Mg2Cd2TeSe3 (Cm)
functional: r²SCAN+rVV10
modulus of rigidity: 15 GPa
modulus of elasticity: 41 GPa